Within r2SCAN+rVV10, Sn-alloyed polar Pca2₁ Hf0.5Zr0.5O2 with Sn on 6.25% of cation sites (clamped to the polar phase's (001) plane at -2% biaxial strain, in its own lowest orientation, one quasi-random Hf15Zr15Sn2O64 cell) is found to have a Q_Bader(Sn), mean of 2.60 e, a Q_Bader(Hf), mean of 2.73 e, a Q_Bader(Zr), mean of 2.69 e and a Q_Bader(O), mean of -1.35 e.
Sn-alloyed polar Pca2₁ ZrO2 with Sn on 6.25% of cation sites (clamped to the polar phase's (001) plane at +2% biaxial strain, in its own lowest orientation, one quasi-random Zr30Sn2O64 cell) was studied in r2SCAN+rVV10, where its Q_Bader(Sn), mean equals 2.58 e, its Q_Bader(Zr), mean equals 2.69 e and its Q_Bader(O), mean equals -1.34 e.